Simulation summary

At the GGA-PBEsol level, diffusion of the interstitial Cu along the (0001) twin boundary in WC-type TaN (remark: not checked against measurements; a path might leave an antisite behind) shows a migration barrier along the easiest direction, referenced to bulk of -0.09 eV and a migration barrier in the easiest direction minus the bulk's, plus the segregation energy of -0.14 eV.